PBE gives an O-on-N substitution (ON) (site 2 of 4) in orthorhombic In5GaN6 [Pmm2] (on 1 of 12 sublattice sites) a substitution energy E_sub of -2.49 eV.
HSE06@PBE predicts that cotunnite-type CaH2 [Pnma] has a calculated band gap of 4.19 eV.